crystal & symmetry & system & method & result \\
\hline
triclinic ReNBr$_3$ & P-1, #2 & - & r²SCAN+rVV10 & net magnetic moment 0.00 μB/atom \\
rhombohedral Na$_3$TeO$_3$F$_3$ & R3, #146 & - & r²SCAN+rVV10 & formation energy -2.14 eV/atom \\
CsPbCl3 & P4/mbm & - & HSE06 & calculated band gap 2.94 eV \\
monoclinic SnCs$_2$S$_3$ & C2/m, #12 & - & r2SCAN & net magnetic moment 0.00 μB/atom \\
monoclinic Fe$_4$Bi$_3$YO$_{12}$ & Pm, #6 & - & r²SCAN+U & volume 13.8 Å³/atom \\
hexagonal Ag$_2$Sr & P6/mmm, #191 & - & r2SCAN & formation energy -0.27 eV/atom \\
hexagonal NiTiGe & P6$_3$mc, #186 & - & r2SCAN & volume 14.2 Å³/atom \\
trigonal B$_2$CN$_2$ & P3m1, #156 & - & r²SCAN+rVV10 & volume 8.8 Å³/atom \\
BaRu4P4 & Cmmm & - & r²SCAN+rVV10 & net magnetic moment 0.00 μB/atom \\
monoclinic Mo$_2$NbRbTe$_3$ & P2$_1$/m, #11 & - & r2SCAN & net magnetic moment 0.00 μB/atom \\
monoclinic CoCs$_3$S$_3$ & C2/m, #12 & - & PBEsol & calculated band gap 0.00 eV \\
cubic SmKTe$_2$ & Fd-3m, #227 & no spin & PBE & density 5.00 g/cm³ \\
monoclinic Al$_2$Li$_2$SeS$_3$ & Pc, #7 & start: r²SCAN & GW (G₀W₀@r²SCAN) & calculated band gap 5.93 eV \\
orthorhombic VMnCsF$_6$ & Imma, #74 & - & r²SCAN+U & largest altermagnetic splitting 0.40 eV; mean altermagnetic splitting 0.055 eV; lead of the best altermagnetic order over the best other 0.0 meV per magnetic atom \\
tetragonal MgCsAs & P4/nmm, #129 & - & PBE & formation energy -0.67 eV/atom \\
cubic Rh$_3$La$_5$Sb$_2$ & I2$_1$3, #199 & no spin & r2SCAN & volume 26.2 Å³/atom \\
monoclinic Fe$_2$YAsF$_4$ & C2/m, #12 & - & r²SCAN+U & density 4.16 g/cm³; energy above competing phases 196 meV/atom \\
tetragonal CdCu$_2$Ca$_5$ & I4/mcm, #140 & - & r2SCAN & formation energy -0.17 eV/atom \\
orthorhombic WCoOF$_6$ & Imm2, #44 & - & PBE & volume 14.7 Å³/atom \\
Cs2Te5 & Cmcm & - & r²SCAN+rVV10 & bulk modulus 17 GPa \\
tetragonal Fe$_2$MnB & I-4, #82 & - & r2SCAN & volume 10.2 Å³/atom \\
orthorhombic NiBaGe & Pnma, #62 & - & PBE & net magnetic moment 0.00 μB/atom \\
cubic Pd$_4$Ba$_2$H & F-43m, #216 & - & r2SCAN & volume 19.5 Å³/atom \\
tetragonal Ga$_9$Ni$_{11}$ & P4/m, #83 & - & r2SCAN & formation energy -0.34 eV/atom \\